DFT results

IrSn2 (Fm-3m); r²SCAN+rVV10; formation energy from the elements -0.32 eV/atom